r²SCAN on HSE06 geometries predicts that a substitutional Li impurity at the Ga site in monoclinic Ga2O3 (charge -1, spin 1/2, on the Ga site with 4 O at a mean 1.84 Å, about Cs symmetry, nucleus: Ga with 4 O at 1.78 to 1.88 Å, 3.48 Å from the atom with the most spin, mean of 2 alike) has a Voronoi spin population of the atom of -0.001 electrons.
r²SCAN predicts that the Ni_Mo-C_i pair in Mo (#229) (108-site supercell, 3.59 Å apart, sharing 2 host neighbours, C beside 6 Mo) (remark: not checked against measurements; the interaction reaches far, so further shells and periodic images may matter) has an E_b (positive if bound) of 0.129 eV.